DFT results

ScKSeTe (#160), Sc_K^{0} defect, 28-atom cell, from the pure elements by SevenNet-l3i5 (machine-learned potential) => defect formation energy 1.00 eV
HfGe (Fm-3m), neutral O interstitial, 32-atom cell, Ge-rich by DFT (PBEsol) => defect formation energy -1.51 eV
CsMnBiCl6 (P312), neutral Cl vacancy, 27-atom cell, from the pure elements by DFT (r2SCAN) => defect formation energy 2.93 eV
ZnMg4CdO6 (#8), V_O^{0} defect (next to 1 Cd and 3 Mg), 36-atom cell, from the pure elements by DFT (LDA) (remark: doubtful: it includes the strain energy of another functional's geometry) => defect formation energy 5.05 eV